Calculated properties

bare MgO(100) surface, surface Mg atom (bonded to 5 O, and to O of the adsorbate; 0.1 Å above the adsorbate-free surface's top heavy atom) beside intact adsorbed acetic acid, coverage 0.71 × 10¹⁴ cm⁻² | r2SCAN ΔSCF on r2SCAN+rVV10 geometries (remark: at best metastable, as a reacted form is lower) | XPS chemical shift of Mg 2p3/2 from the substrate component 0.57 eV | initial-state Mg 2p3/2 chemical shift referenced to the substrate signal 0.33 eV | screening component of the substrate-referenced magnesium 2p3/2 binding-energy shift 0.24 eV